Simulation summary

DFT (r2SCAN) predicts that Ge8NiY4 in Pmm2 has a calculated energy gap of 0.00 eV. DFT (r2SCAN) gives YMn8Ga4 in I-4m2 a bulk modulus B0 of 55 GPa. DFT (r2SCAN) predicts that tungsten hemicarbide in Pbcn has a net magnetization of 0.00 μ_B/atom. hybrid DFT (HSE06) gives LiSbSr in Pnma a calculated minimum direct energy gap of 1.20 eV, a D_calc of 4.38 g/cc and an energy above the convex hull of competing phases of -80 meV/atom. DFT (r2SCAN) gives the (110) Co9LaSi4 surface in I4/mcm a work function Φ of 3.58 eV. hybrid DFT (HSE06) gives KIO4 in I41/a a calculated minimum direct energy gap of 4.45 eV. r²SCAN+rVV10 predicts that zirconium triselenide in P21/m has a D_calc of 5.64 g/cc, an energy above the convex hull of competing phases of -61 meV/atom and an atomisation energy per atom of 4.75 eV atom⁻¹. DFT (r2SCAN) predicts that Ni3Si2Sr2 in Pmma has a calculated energy gap of 0.00 eV.